{"compound": "In4TeSeS2", "space_group": "Cm", "system": "sheet, 2 layers", "method": "HSE06@PBE", "remark": "doubtful", "ionization potential [eV]": 5.81}
{"compound": "MgBr2", "system": "sheet", "method": "PW91", "ionization potential [eV]": 7.47}
{"compound": "BiSbTe3", "space_group": "R3m", "system": "two-dimensional (2D) nanosheet, 1 layer", "method": "DFT-LDA", "ionization potential [eV]": 5.28}
{"compound": "(0001) alpha-quartz silicon(IV) oxide surface", "system": "7.3 Å film", "experiment": "SiO2 (amorphous): ionisation energy = 9.4 eV", "method": "GGA-PBEsol", "ionization potential [eV]": 8.50}
{"compound": "4H-SiC", "space_group": "P63mc", "system": "(10-10) surface, 10.7 Å film, hydrogen-capped", "method": "RPBE", "ionization potential [eV]": 4.95}
{"compound": "(11-20) In2GaPAs2 surface", "space_group": "P3m1", "system": "6.3 Å film", "method": "GGA-PBE", "ionization potential [eV]": 5.08}
{"compound": "(110) zinc-blende cadmium(II) selenide surface", "system": "8.6 Å film", "experiment": "CdSe (wurtzite, P63mc): ionisation energy = 6.62 eV ((110) face, photothreshold)", "method": "PBE0@PBE", "ionization potential [eV]": 6.64}
{"compound": "(11-20) GaAl4As3Sb2 surface", "space_group": "R3m", "system": "8.3 Å film", "method": "GGA-PBEsol", "ionization potential [eV]": 5.06}
{"compound": "(110) Si2CGe surface", "space_group": "I-42d", "system": "3.5 Å film", "method": "LAK", "ionization potential [eV]": 5.10}
{"compound": "MgO (magnesium monoxide)", "system": "film with its surfaces parallel to the (110) planes, about 10 Å thick", "method": "HSE", "ionization potential [eV]": 5.74}
{"compound": "(010) monoclinic copper germanium sulphide surface", "system": "16.7 Å film", "method": "r²SCAN", "ionization potential [eV]": 5.21}
{"compound": "(100) SiGeN2O surface", "space_group": "P21", "system": "4.8 Å film", "method": "r²SCAN", "ionization potential [eV]": 7.11}
{"compound": "(11-20) LiCuHBr surface", "space_group": "R3m", "system": "5.6 Å film", "method": "GGA-PBEsol", "ionization potential [eV]": 5.16}
{"compound": "(11-20) InAlPAs surface", "space_group": "R3m", "system": "8.2 Å film", "method": "GGA-PBE", "ionization potential [eV]": 5.31}
{"compound": "(11-20) CuGaSTe surface", "space_group": "R3m", "system": "6.0 Å film", "method": "GGA-PBEsol", "ionization potential [eV]": 4.95}
{"compound": "(100) Cu3In2AlO6 surface", "space_group": "C2/m", "system": "10.1 Å film", "method": "GGA-PBEsol", "ionization potential [eV]": 4.99}